Computed values

HSE predicts that A-lanthanum(III) oxide (+1% (0001) biaxial strain, out-of-plane dimension fixed) has a calculated energy band gap of 5.2 eV. Experiment gives unstrained La2O3 (P-3m1) a band gap of 5.4 eV.

GGA-PBEsol gives rhombohedral CuTaO<sub>3</sub> (R-3c) a θ<sub>D</sub> from the mean sound velocity of 382.4 K.

CHGNet 0.3.0 (machine-learned potential) gives monoclinic Ti<sub>2</sub>VCN<sub>2</sub> (C2/m) (-1.5% (100) biaxial strain, out-of-plane dimension fixed) an E<sub>strain</sub> of 7.392 meV per atom and a mean biaxial stress (tension positive) of -8.564 GPa.

PET-MAD-S 1.6 (machine-learned potential) gives SiGe7 (P-43m) a hardness (Vickers, empirical estimate) of 5.968 GPa, a polycrystalline longitudinal sound velocity of 4.885 km/s, a transverse elastic wave velocity in the polycrystal of 2.829 km/s and a θ<sub>D</sub> from the mean sound velocity of 330.9 K.

PBE+D3(BJ) gives monoclinic InGaS<sub>2</sub> (Pm) a ρ<sub>calc</sub> of 4.364 g/cm^3, an average nearest-neighbor distance of 2.379 Å, a lattice parameter along the a axis of 6.463 Å, a b-axis lattice constant of 3.709 Å, a cell parameter along the c axis of 8.179 Å and a conventional unit cell angle β of 105.2 degrees.

PBE+D3(BJ) predicts that tetragonal Sn<sub>3</sub>MgO<sub>4</sub> (P4mm) has a ρ<sub>calc</sub> of 5.372 g/cm^3, an average nearest-neighbor distance of 2.088 Å, a lattice parameter along the a axis of 5.420 Å, a cell parameter along the c axis of 4.676 Å and a mean bond length between the Mg site and its 4 nearest neighbours of 2.003 Å.

r²SCAN gives hexagonal CuIn<sub>2</sub>SnO<sub>6</sub> (P-6m2) a volume per atom of 13 Å^3/atom.

r2SCAN0 predicts that chalcopyrite copper aluminum sulfide has a calculated lowest direct band-gap energy E<sub>dir</sub> of 4.038 eV. As measured, it has a band gap of 3.46 eV (chalcopyrite).